Simulation summary

When the band of the symmetric C-H stretch of CH3 bonded to Si (one mode per cell) at the reacting site after the step SiH3CH3(g) → SiH2CH3* + H* (at neighbouring atoms of two dimers in one row (bare Si and bare Ge)) on clean Si(001)-2×1 (2.4 nm² cell) is calculated with GGA-PBEsol (remark: the product may have lower forms), the d_avg of the bonds involved in the stretching mode is 1.104 Å.
We ran rev-vdW-DF2 on the band of the C-C stretch of CH3 bonded to C (mixed with the rock of CH3 bonded to C; the lower in wavenumber of 2 such; one mode per cell) at the reacting site after the step Hf(NEtMe)4 → Hf(NEtMe)3* + NEtMe* on bare β-Si3N4(0001) (1.5 nm² cell) (remark: the product may have lower forms) and found that its d_avg of the bonds involved in the stretching mode is 1.531 Å.
When the band of the O-H stretch of hydrogen-bonded OH bonded to two Hf (the lower in wavenumber of 2 such; one mode per cell) at the reacting site after the step O-H* + MoO2Cl2 → O-MoO2Cl* + HCl on hydroxylated m-HfO2(-111) with 2.3 terminal and 2.3 bridging OH groups per nm² (A_cell = 1.3 nm²) is calculated with rev-vdW-DF2 (remark: the product may have lower forms), the d_avg of the bonds involved in the stretching mode is 1.005 Å.
We ran rev-vdW-DF2 on the band of the antisymmetric Si-O stretch of O bonded to two Si (mixed with the antisymmetric N-C stretch of CH3 bonded to N; rock of CH3 bonded to N; one mode per cell) at the reacting site after the step O-H* + SiMe2(NMe2)2 → O-SiMe(NMe2)2* + CH4 on amorphous SiO2 surface model (OH coverage = 4.1 nm⁻²) (A_cell = 1.5 nm²) (remark: one small patch, and a learned potential made the glass; the product may have lower forms) and found that its d_avg of the bonds involved in the stretching mode is 1.627 Å.
When the band of the P-H stretch of PH bonded to Ga, In and P (one mode per cell) at the reacting site before the step PH3(g) + H* → PH2* + H2(g) (at a surface P atom; with one H on each dimer) on H-covered In0.5Ga0.5P(001)-2×2 (A_cell = 1.3 nm²) is calculated with GGA-PBEsol, the d_avg of the bonds involved in the stretching mode is 1.428 Å.
When the band of the O-H stretch of OH bonded to three Mg (6 modes per cell) at the reacting site before the step O-H* + MoO2Cl2 → O-MoO2Cl* + HCl on hydroxylated MgO(111), with 13.1 bridging OH per nm² (A_cell = 0.9 nm²) is calculated with rev-vdW-DF2, the d_avg of the bonds involved in the stretching mode is 0.964 Å.
When the band of the symmetric Mo-F stretch of F bonded to Mo (mixed with the Al-O stretch of OH bonded to two Al; bend of OH bonded to two Al; one mode per cell) at the reacting site after the step O-H* + MoF6 → O-MoF5* + HF on hydroxylated α-Al2O3(0001) with a bridging OH density of 15.3 nm⁻² (A_cell = 1.4 nm²) is calculated with rev-vdW-DF2 (remark: the product may have lower forms), the d_avg of the bonds involved in the stretching mode is 1.878 Å.
When the band of the symmetric C-H stretch of CH3 bonded to Si (one mode per cell) at the reacting site after the step SiH3CH3(g) → SiH2CH3* + H* (at two bonded surface atoms (bare Ge and bare Ge)) on otherwise H-terminated Ge(110) (A_cell = 1.4 nm²) is calculated with GGA-PBEsol (remark: the product may have lower forms), the d_avg of the bonds involved in the stretching mode is 1.103 Å.
We ran GGA-PBEsol on the band of the Si-O stretch of O bonded to Si and two Zn (one mode per cell) at the reacting site after the step O-H* + SiMe3(NMe2) → O-SiMe3* + HNMe2 on hydroxylated wurtzite ZnO(0001) (5.6 bridging OH/nm²) (A_cell = 1.1 nm²) (remark: the slab has an unscreened polarization field; the product may have lower forms) and found that its d_avg of the bonds involved in the stretching mode is 1.643 Å.
We ran GGA-PBEsol on the band of the Ge-H stretch of GeH bonded to two Ge and Si (one mode per cell) at the reacting site after the step Si-H* + Hf(NMe2)4 → Si-Hf(NMe2)3* + HNMe2 on Si0.5Ge0.5(100)-(2×1):H (one H bonded to each dimer atom) (A_cell = 1.2 nm²) (remark: one random arrangement of the alloy; the product may have lower forms) and found that its d_avg of the bonds involved in the stretching mode is 1.558 Å.
When the band of the N-H stretch of weakly hydrogen-bonded NH bonded to three Ga (6 modes per cell) on GaN(10-10) slab with a single H adsorbed on every top-layer N and a single OH on every top-layer Ga (A_cell = 1.0 nm²) is calculated with r2SCAN+rVV10, the d_avg of the bonds involved in the stretching mode is 1.027 Å, the Cartesian interatomic force constant along the bond is 37.5 eV/Å² and the HB length (H...O) is 2.25 Å.
We ran r2SCAN+rVV10 on the band of the antisymmetric Ti-O stretch of O bonded to three Ti (22 modes per cell) on TiN(111), with a full layer of O in the places of the next N (A_cell = 0.9 nm²) (remark: an idealized termination) and found that its d_avg of the bonds involved in the stretching mode is 1.957 Å and its Cartesian interatomic force constant along the bond is 3.6 eV/Å².
When the band of the symmetric C-H stretch of CH3 bonded to Al and Si (one mode per cell) at the reacting site after the step SiMe3(NMe2) → SiMe3* + NMe2* on bare AlN(10-10) (0.9 nm² cell) is calculated with rev-vdW-DF2 (remark: the product may have lower forms), the d_avg of the bonds involved in the stretching mode is 1.112 Å.
When the band of the O-H stretch of hydrogen-bonded OH bonded to Ga and In (one mode per cell) on amorphous InGaZnO4 surface model (OH coverage = 6.9 nm⁻²) (A_cell = 1.2 nm²) is calculated with r2SCAN+rVV10 (remark: one small patch, and a learned potential made the glass), the d_avg of the bonds involved in the stretching mode is 0.983 Å, the Cartesian interatomic force constant along the bond is 40.0 eV/Å² and the HB length (H...O) is 1.81 Å.
When the band of the Hf-Cl stretch of Cl bonded to Hf (one mode per cell) at the reacting site after the step HfCl4 → HfCl3* + Cl* on clean (110) surface of molybdenum (A_cell = 1.1 nm²) is calculated with GGA-PBEsol (remark: the product may have lower forms), the d_avg of the bonds involved in the stretching mode is 2.328 Å.
When the band of the antisymmetric C-H stretch of CH3 bonded to C (6 modes per cell) at the reacting site after the step AsH2C(CH3)3(g) → AsHC(CH3)3* + H* (at two bonded surface atoms (bare Al and bare As)) on clean AlAs(110) (1.4 nm² cell) is calculated with r2SCAN+rVV10 (remark: the product may have lower forms), the d_avg of the bonds involved in the stretching mode is 1.095 Å and the Cartesian interatomic force constant along the bond is 29.3 eV/Å².